N on As's site in zinc-blende AlAs in F-43m (neutral) was studied in DFT-PBEsol, where its nearest-neighbor N–Al distance (4 Al atoms) equals 2.03 Å and its N–Al stretching force constant for the 4 nearest Al neighbors equals 3.3 eV/Å².